compound  symmetry  theory  result
Sr3In2O6  No. 139  r²SCAN shifted to the HSE06 gap  n(0) 1.91; high-frequency dielectric constant ε∞ 3.66; 589 nm refractive index 1.97; optical anisotropy Δn in the long-wavelength limit 0.034; birefringence at a wavelength of 589 nm 0.045; direct optical absorption onset E_onset at 1 μm⁻¹ 3.17 eV
Fe(H2PO4)2·2H2O  No. 14  r²SCAN+U+rVV10 shifted to the HSE06 gap  n(0) 1.58; high-frequency dielectric constant ε∞ 2.51; 589 nm refractive index 1.60; optical anisotropy Δn in the long-wavelength limit 0.055; birefringence at a wavelength of 589 nm 0.056; Abbe number 73